Computed values

Formula	Functional	Remark	Result
Te-Sb-Ge glass (34 at.% Sb and 31 at.% Ge, balance Te)	r2SCAN+rVV10	a learned potential made the glass	density 5.766 g/cm³; Young's modulus 32.059 GPa; mean coordination 3.043; mean bond length 2.740 Å; formation energy 0.083 eV/atom
amorphous In95Ga5 oxide	r2SCAN+rVV10	a learned potential made the glass	density 6.73 g/cm³